Computed values

NbSi2 [P6222, #180], off-stoichiometric, +0.2 at.% Nb by r2SCAN + transition-state theory with r2SCAN vibrations (remark: this method missed its lab check on diffusion in compounds; a lower path may exist) => E_a(Si, ∥ c, 300 °C) for net transport, non-tracer 1.66 eV, log10 of the mass-transport (non-tracer) diffusion coefficient of Si along the c axis in cm²/s at 100 °C -26.8, log10 of the mass-transport (non-tracer) diffusion coefficient of Si along the c axis in cm²/s at 300 °C -18.8, log10 of the mass-transport (non-tracer) diffusion coefficient of Si along the c axis in cm²/s at 400 °C -16.7, pre-exponential factor of the net-transport (non-tracer) diffusion coefficient of Si along the c axis 6e-05 cm²/s, activation volume for net-transport (non-tracer) diffusion of Si along the c axis 0.26 atomic volumes